First-principles data

## TaNb2W3Al2 [C2, No. 5]
DFT (r2SCAN) results
average distance from Ta to its 14 nearest neighbors: 2.950 Å
average distance from Nb to its 14 nearest neighbors: 2.952 Å